Simulation summary

| compound | space group | case | method | remark | result | observed |
|---|---|---|---|---|---|---|
| potassium iron chloride KFeCl4 | P2_1/c | (001) slab, film 9.7 angstroms in thickness | r2SCAN meta-GGA | - | ionization energy 7.65 eV | - |
| Ca3LaZn8 intermetallic | P3 | neutral Zn vacancy (V_Zn) (site 3 of 4), 36-atom simulation cell | HSE06 hybrid DFT | - | DOS near EF (about ±0.4 eV) 0.400 states/eV per atom | - |
| strontium ruthenium rhodium phosphide SrRuRhP2 | I-4m2 | Zr atom occupying a Sr lattice site (Zr_Sr), 1 of 5 replaced | r²SCAN+SOC | - | DOS near EF (about ±0.4 eV) 0.398 states/eV per atom | - |
| ordered Cd0.2Zn0.8S0.4Te0.6 | R3m | - | PET-OMAD-S (machine-learned potential) | - | Hill-averaged shear modulus GH 22.35 GPa; Hill-averaged Young's modulus 58.94 GPa; elastic stiffness constant C11 89.80 GPa; elastic stiffness constant C12 38.39 GPa; elastic stiffness constant C13 32.94 GPa; elastic stiffness constant C33 99.03 GPa | - |
| IrRhAl4 intermetallic | - | (010) thin film, with a thickness of about 7 Å, orientation given in the ordered crystal's own axes | r2SCAN meta-GGA | - | calculated energy gap 0.00 eV | - |
| BaCo2Ga9 intermetallic | P6/mmm | neutral Ga vacancy (V_Ga) (10-fold site), 24-atom simulation cell | HISS | - | DOS near EF (about ±0.4 eV) 0.232 states/eV per atom | - |
| alpha-AgGaO2 | R-3m | Bi substituting for Ag, 1 in 13 | GGA-PBEsol | doubtful: two programs disagree under PBEsol | maximum site-projected spin moment 0.203 μB | - |
| LaPt4Zn intermetallic | F-43m | neutral La vacancy (V_La), 24-atom simulation cell | optB88-vdW | - | DOS near EF (about ±0.4 eV) 0.639 states/eV per atom | - |
| ordered W0.5Mo0.5S0.25Te1.75 | P3m1 | neutral Te vacancy (V_Te) (site 6 of 7), 36-atom simulation cell | r²SCAN+rVV10 | - | total magnetic moment per cell 2.004 μB; maximum site-projected spin moment 0.643 μB | - |
| Pu2Pd2In intermetallic | P4/mbm | (100) slab, film 11.1 angstroms in thickness | r2SCAN meta-GGA | not the ground state | net magnetization 2.18 μ_B/atom | - |
| MgAlGaTe4 | C2 | - | HSE06 hybrid DFT | - | lattice parameter along the a axis 8.796 angstrom; cell length b 11.84 angstrom; c 6.221 angstrom; calculated density 4.580 g/cm³; average nearest-neighbour interatomic distance 2.655 angstrom; average bond length from Ga to its 4 closest atoms 2.641 angstrom | - |
| TiNb5 intermetallic | Cmmm | (100) slab, film 6.9 angstroms in thickness | HSEsol | doubtful: it includes the strain energy of another functional's geometry | surface energy per unit area 2.36 J m⁻² | - |
| P2S3 | Pmn21 | sheet, 3 layers | rVV10 | - | directionally averaged hole effective mass (harmonic mean) 3.369 m_e | - |
| AlGa | R-3m | neutral H interstitial, under -1.5% of biaxial strain in the (0001) plane ({111} on the underlying cubic axes), 32-atom cell | HSE06 hybrid DFT | - | DOS near EF (about ±0.4 eV) 0.341 states/eV per atom | - |
| yttrium zinc germanide YZn2Ge2 | Cmcm | - | HSE06 hybrid DFT | doubtful: it includes the strain energy of another functional's geometry | formation energy -0.41 eV per atom | - |
| Hf3S4Se2 | P31m | atomically thin sheet, 1-layer slab | HSE06+BSE | - | binding energy E_bind of the lowest momentum-direct exciton 0.696 eV; energy of the lowest optically active exciton 1.766 eV | - |
| Ba2BO3Br | P-3m1 | Ge atom occupying a B lattice site (Ge_B), 1 of 6 replaced | GW (G0W0 from r²SCAN) | doubtful | calculated maximum bandgap in the neighbourhood of the Fermi energy 2.695 eV | - |
| Nb3TiC2Ge2 | P3m1 | - | GGA-PBEsol | - | lowest q = 0 optical phonon frequency ν_opt (minus sign if imaginary) 98.84 cm⁻¹ | - |
| Ga3Al4N7 | C2/m | - | HSE06 hybrid DFT | - | calculated maximum bandgap in the neighbourhood of the Fermi energy 3.557 eV; calculated electronic gap between occupied and empty levels 3.557 eV | - |
| Al2GeSe | I-42d | - | r²SCAN+rVV10 | - | directionally averaged hole effective mass (harmonic mean) 0.525 m_e | - |
| ZnY6GeN8 | P-42m | neutral Zn on the Y site (Zn_Y) (site 3 of 3), 32-atom simulation cell | r2SCAN meta-GGA | - | mean radial displacement of the defect's first coordination shell (positive outward) -0.140 angstrom; maximum atomic displacement in the host lattice 0.162 angstrom | - |
| titanium zinc nitride Ti3Zn3N | Fd-3m | vanadium atom occupying a Ti lattice site, 1 of 12 replaced | GGA-PBEsol | - | substitution energy E_sub 0.64 eV | - |
| (100) ordered Hf0.5Ti0.5VO4 surface | Cmmm | film 9.7 angstroms in thickness | BEEF-vdW | - | DOS near EF (about ±0.2 eV) 0.179 states/eV per atom; spin polarisation near the Fermi level 99.73 %; maximum site-projected spin moment 1.106 μB | - |
| indium aluminum sulfide InAlS3 | Cmc2_1 | atomically thin sheet, N = 3 layers | HISS | - | calculated lowest direct bandgap 3.746 eV | - |
| (010) ordered ZnS0.6Se0.4 surface | Imm2 | film 9.7 angstroms in thickness | r2SCAN meta-GGA | - | surface energy per unit area 0.55 J m⁻² | - |
| ordered In0.5Al0.5N | Pmn2_1 | neutral In on the Al site (In_Al) (site 2 of 2), 32-atom simulation cell | r2SCAN meta-GGA | - | calculated maximum bandgap in the neighbourhood of the Fermi energy 1.424 eV; calculated electronic gap between occupied and empty levels 1.424 eV | In0.5Al0.5N (alloy, wurtzite, P63mc): optical gap 2.56 eV (film, sputtered on sapphire, degenerate n-type 10^20-10^21 cm-3, Burstein-Moss shifted) |
| cesium mercury iodide Cs2Hg3I8 | P1 | - | r2SCAN meta-GGA | - | calculated maximum bandgap in the neighbourhood of the Fermi energy 2.120 eV; calculated electronic gap between occupied and empty levels 2.120 eV | - |
| HfPt3S8 | C2/m | sheet, 2 layers | HSE06+D3 | - | energy of cleavage 0.26 J m⁻² | - |
| lithium scandium lead oxide LiScPb2O6 | R3 | - | GGA-PBEsol | - | formation energy -1.73 eV per atom | - |
| Al2Ga4N3P3 | R3 | neutral Ga vacancy (V_Ga) (next to 3 N and 1 P), 24-atom simulation cell | vdW-DF | - | total magnetic moment per cell 1 μB; maximum site-projected spin moment 0.255 μB | - |
| ordered Mg0.4Cd0.6S0.8Te0.2 | R3m | - | r2SCAN meta-GGA | - | lattice parameter along the a axis 4.202 angstrom; c 51.61 angstrom | - |
| (100) AlAsO4 surface | P2_1 | film 13.3 angstroms in thickness | optPBE-vdW | doubtful: it includes the strain energy of another functional's geometry | surface energy per unit area 1.79 J m⁻² | - |